{"formula": "CaMg2CrN4", "sg": "Pmn21", "xc": "r²SCAN", "remark": "signs depend on the cell's orientation", "electronic contribution to the Pockels coefficient r33 [pm/V]": 1.67, "electronic contribution to the Pockels coefficient r13 [pm/V]": -1.10, "electronic contribution to the Pockels coefficient r51 [pm/V]": -1.11, "electronic contribution to the Pockels coefficient r23 [pm/V]": -0.33, "electronic contribution to the Pockels coefficient r42 [pm/V]": -0.32}